Computed values

monoclinic ordered ZrSi0.75Ge0.25 (P2/m, monoclinic) by GGA-PBE => ⟨d_NN⟩ (Zr site, 12-fold coordination) 3.022 Å
monoclinic Al5GaZr6 (C2/m, monoclinic) by GGA-PBEsol => ⟨d_NN⟩ (Zr site, 12-fold coordination) 2.978 Å